DFT results

Within rMS-RPBEl, a (110)-oriented surface of AgZrMg (space group P4/nmm, no. 129) (11.6 Å film) is found to have a DOS near EF (about ±0.2 eV) of 0.735 states/eV per atom. The (100) surface of La3Cu2Sn2 (space group Immm) (8.8 Å film) was studied in PBEsol, where its DOS near EF (about ±0.2 eV) equals 0.922 states/eV per atom, its spin polarisation in the vicinity of the Fermi level equals 15.07 % and its largest single-site spin moment (m_max) equals 0.103 μ_B. A (100)-oriented surface of NbHfAlO6 (space group P42nm, no. 102) (7.0 Å film) was studied in HSE06, where its CBM depth below vacuum equals 4.45 eV. A (110) film of La8Zn (about 8 Å thick ({100} on the underlying cubic axes)) was studied in r2SCAN, where its calculated electronic band gap equals 0.00 eV.